Q: What does r2SCAN+rVV10 give for melt-quenched amorphous Hf-Y-Al-La-O (cation ratio Hf:Y:Al:La = 48:20:17:15) (remark: a learned potential made the glass; this method failed its lab check; its conductivities tend to be low)?
A: The κ_AF at 100 K is 0.403 W/(m·K), the κ_AF at 150 K is 0.558 W/(m·K), the κ_AF at 200 K is 0.673 W/(m·K), the κ_AF at 250 K is 0.756 W/(m·K), the κ_AF at 400 K is 0.887 W/(m·K) and the κ_AF at 500 K is 0.927 W/(m·K).

Task: estimate the hybrid DFT (HSE06) result for interstitial C in amorphous ZrO2 (mean over sites) (remark: this method missed its lab check; a learned potential made the glass).
Answer: vertical (Franck–Condon) +3 → +4 transition level above the VBM 0.92 eV, E_c − E_vert(+3→+4) 4.33 eV, vertical (Franck–Condon) +3 → +2 transition level above the VBM 4.27 eV, E_c − E_vert(+3→+2) 0.98 eV, vertical (Franck–Condon) +1 → +2 transition level above the VBM 2.03 eV and E_c − E_vert(+1→+2) 3.18 eV

Q: What does r2SCAN+rVV10 give for amorphous Nb37La36Hf27 oxide (remark: a learned potential made the glass)?
A: The high-frequency relative permittivity (ε_∞) is 4.42 and the static dielectric constant is 24.1.

Task: estimate the r2SCAN with HSE06's shift result for melt-quenched amorphous Ti-Nb-Ge-O (cation ratio Ti:Nb:Ge = 43:38:19) (remark: a learned potential made the glass).
Answer: calculated optical band gap (Tauc) 4.120 eV and n(633 nm) 2.167

Task: estimate the hybrid DFT (HSE06) result for substitutional Ge on the Si site in melt-quenched amorphous HfSiO4 (site-to-site average) (remark: this method missed its lab check; a learned potential made the glass).
Answer: vertical (Franck–Condon) -1 → 0 transition level above the VBM 2.02 eV, E_c − E_vert(-1→0) 3.92 eV, vertical (Franck–Condon) -2 → -1 transition level above the VBM 1.51 eV and E_c − E_vert(-2→-1) 4.43 eV

Q: What does r2SCAN+rVV10 give for melt-quenched amorphous IZO (Zn:In = 70:30) (remark: a learned potential made the glass)?
A: The dens. is 6.028 g/cm³, the elastic modulus is 93.548 GPa, the average coordination number of the cations is 4.539, the average nearest-neighbor bond length is 2.047 Å and the formation energy E_f is -1.600 eV per atom.

Q: What does DFT (r2SCAN) give for amorphous In72Ga28 oxide (remark: a learned potential made the glass)?
A: The static dielectric constant is 14.969.

Q: What does r2SCAN with HSE06's shift give for melt-quenched amorphous B27.2Ca9.2Si7.5O38.1N17.9 (remark: a learned potential made the glass)?
A: The calculated optical band gap (Tauc) is 5.215 eV and the n(633 nm) is 1.691.

Q: What does r2SCAN+rVV10 give for melt-quenched amorphous S-Ge (49 at.% Ge, balance S) (remark: a learned potential made the glass)?
A: The harmonic c_V at 500 K is 0.464 kJ/(kg K) and the harmonic c_V at 600 K is 0.469 kJ/(kg K).

Task: estimate the r2SCAN+rVV10 result for melt-quenched amorphous Ta-Pb-O (cation ratio Ta:Pb = 80:20) (remark: a learned potential made the glass).
Answer: minimum thermal conductivity κ_min at 300 K from the Cahill model 0.63 W/(m·K), Cahill–Pohl κ_min in the high-temperature limit 0.66 W/(m·K), longitudinal wave velocity 3.43 km s⁻¹ and shear wave speed 1.88 km s⁻¹

Task: estimate the DFT (r2SCAN) result for a-Co-B-Fe (26 at.% B and 20 at.% Fe, balance Co) (remark: a learned potential made the glass; this method failed its lab check).
Answer: phonon thermal conductivity at 300 K 0.92 W/(m·K)

Task: estimate the r2SCAN+rVV10 result for melt-quenched amorphous Si29.5Ca13.2O27.5N29.8 (remark: a learned potential made the glass).
Answer: harmonic c_V at 500 K 0.912 kJ/(kg K) and harmonic c_V at 600 K 0.966 kJ/(kg K)

Task: estimate the r2SCAN+rVV10 result for melt-quenched amorphous Si34Zr3.4O38.2N24.4 (remark: a learned potential made the glass; this method failed its lab check; its conductivities tend to be low).
Answer: thermal conductivity (Allen-Feldman, 300 K) 0.981 W/(m·K) and thermal diffusivity κ/(ρc) at 300 K 0.520 mm²/s

Task: estimate the r2SCAN with HSE06's shift result for amorphous Ge40Sb17Te31Se12 (remark: a learned potential made the glass).
Answer: n(1550 nm) 4.842

Task: estimate the r2SCAN+rVV10 result for melt-quenched amorphous Si30.8Al11.4O15.6N42.2 (remark: a learned potential made the glass).
Answer: mass density ρ_m 3.03 g/cm³

Task: estimate the r2SCAN+rVV10 result for melt-quenched amorphous Al20.4La9.8B6.8Si5.5O39.7N17.8 (remark: a learned potential made the glass).
Answer: high-frequency relative permittivity (ε_∞) 3.56 and static dielectric constant 12.3

Q: What does DFT (r2SCAN) give for amorphous Fe57P20W13Co10 (remark: a learned potential made the glass)?
A: The harmonic c_V at 100 K is 0.198 kJ/(kg K), the harmonic c_V at 150 K is 0.265 kJ/(kg K), the harmonic c_V at 200 K is 0.301 kJ/(kg K), the harmonic c_V at 250 K is 0.322 kJ/(kg K), the harmonic c_V at 300 K is 0.335 kJ/(kg K) and the harmonic c_V at 400 K is 0.348 kJ/(kg K).

Q: What does r2SCAN+rVV10 give for melt-quenched amorphous Zr-Bi-Ti-O (cation ratio Zr:Bi:Ti = 50:37:13) (remark: a learned potential made the glass)?
A: The harmonic c_V at 500 K is 0.403 kJ/(kg K) and the harmonic c_V at 600 K is 0.414 kJ/(kg K).

Task: estimate the hybrid DFT (HSE06) result for an Al vacancy defect in melt-quenched amorphous Al2HfO5 (site-to-site average) (remark: this method missed its lab check; a learned potential made the glass; only 3 of 6 sites gave a value).
Answer: vertical (Franck–Condon) -3 → -2 transition level above the VBM 0.67 eV and E_c − E_vert(-3→-2) 5.08 eV

Task: estimate the r2SCAN+rVV10 result for melt-quenched amorphous Hf17.6Mg15.3Zr6.3O56.6N4.3 (remark: a learned potential made the glass).
Answer: harmonic c_V at 500 K 0.442 kJ/(kg K) and harmonic c_V at 600 K 0.456 kJ/(kg K)

Q: What does r2SCAN+rVV10 give for amorphous Hf90Nb10 oxide (remark: a learned potential made the glass)?
A: The mean Born effective charge (BEC) on hafnium atoms is 5.07 e, the mean Born effective charge (BEC) on niobium atoms is 5.86 e and the mean Born effective charge (BEC) on oxygen atoms is -2.52 e.

Task: estimate the r2SCAN+rVV10 result for melt-quenched amorphous Te-S-Ge (39 at.% S and 19 at.% Ge, balance Te) (remark: a learned potential made the glass; the alloy has partly unmixed).
Answer: harmonic c_V at 500 K 0.303 kJ/(kg K) and harmonic c_V at 600 K 0.306 kJ/(kg K)

Q: What does r2SCAN+rVV10 give for melt-quenched amorphous Si0.443C0.139N0.418:H (21 at.% H, ρ = 2.658 g/cm³) (remark: a learned potential made the glass)?
A: The harmonic c_V at 500 K is 1.10 kJ/(kg K) and the harmonic c_V at 600 K is 1.19 kJ/(kg K).

Task: estimate the r2SCAN+rVV10 result for melt-quenched amorphous Si-B-Zn-La-O (cation ratio Si:B:Zn:La = 47:25:16:12) (remark: a learned potential made the glass).
Answer: harmonic c_V at 100 K 0.250 kJ/(kg K), harmonic c_V at 150 K 0.363 kJ/(kg K), harmonic c_V at 200 K 0.456 kJ/(kg K), harmonic c_V at 250 K 0.532 kJ/(kg K), harmonic c_V at 300 K 0.596 kJ/(kg K) and harmonic c_V at 400 K 0.693 kJ/(kg K)

Task: estimate the DFT (r2SCAN) result for amorphous Cu50Nb12.5Ni12.5Ti12.5Zr12.5 (remark: a learned potential made the glass; this method failed its lab check).
Answer: thermal conductivity k at 300 K 5.12 W/(m·K), electron thermal conductivity at 300 K 4.39 W/(m·K) and phonon thermal conductivity at 300 K 0.73 W/(m·K)

Q: What does r2SCAN+rVV10 give for amorphous Sb24Ge18S58 (remark: a learned potential made the glass)?
A: The harmonic c_V at 100 K is 0.238 kJ/(kg K), the harmonic c_V at 150 K is 0.301 kJ/(kg K), the harmonic c_V at 200 K is 0.338 kJ/(kg K), the harmonic c_V at 250 K is 0.360 kJ/(kg K), the harmonic c_V at 300 K is 0.374 kJ/(kg K) and the harmonic c_V at 400 K is 0.388 kJ/(kg K).

Q: What does hybrid DFT (HSE06) give for Ag on Al's site in amorphous Al2O3 (remark: this method failed its lab check; a learned potential made the glass; the carrier often lies away from the defect)?
A: The site-to-site spread (1σ) of the (+1/0) transition level above the valence band maximum is 0.40 eV.

Q: What does r2SCAN+rVV10 give for melt-quenched amorphous Hf21.8Si8.6Zr5.4O49.4N14.8 (remark: a learned potential made the glass; this method failed its lab check; its conductivities tend to be low)?
A: The κ_AF at 600 K is 0.877 W/(m·K).

Task: estimate the DFT (r2SCAN) result for substitutional As on the Al site in melt-quenched amorphous LaAlO3 (site-averaged, E_F at the VBM, relative to black As and fcc Al) (remark: the same calculation in HSE06 failed its lab check; a learned potential made the glass).
Answer: ΔE_f (charge state +2) 2.19 eV, ΔE_f (charge state +1) 4.35 eV, ΔE_f (charge state 0) 5.07 eV and ΔE_f (charge state -1) 8.45 eV

Task: estimate the r2SCAN+rVV10 result for melt-quenched amorphous Hf-La-Al-O (cation ratio Hf:La:Al = 37:37:26) (remark: a learned potential made the glass).
Answer: dens. 6.781 g/cm³, elastic modulus 109.478 GPa, average coordination number of the cations 6.018, average nearest-neighbor bond length 2.218 Å and formation energy E_f -3.622 eV per atom

Q: What does r2SCAN+rVV10 give for melt-quenched amorphous Se-Ga-As-Sn (17 at.% Ga, 7 at.% As and 5 at.% Sn, balance Se) (remark: a learned potential made the glass)?
A: The dens. is 4.615 g/cm³, the elastic modulus is 22.161 GPa, the average coordination number Z is 2.713, the average nearest-neighbor bond length is 2.447 Å and the formation energy E_f is -0.277 eV per atom.

Q: What does DFT (r2SCAN) give for a-Fe-B-Ni (24 at.% B and 17 at.% Ni, balance Fe) (remark: a learned potential made the glass; this method failed its lab check)?
A: The phonon thermal conductivity at 300 K is 0.92 W/(m·K).